crystal; symmetry; case; method; remark; result
ordered Mg3Sb1.5As0.5; R-3m; -; PBEsol; -; Debye temperature from elastic wave velocities 286.2 K
AlSb; -; neutral Al monovacancy, periodic cell with 32 atoms; PBE; doubtful: the moment doesn't fit the electron count, so bands are partly filled on this k-mesh; "net spin magnetic moment per cell 1.819 μ_B; largest single-site spin moment (m_max) 0.113 μ_B"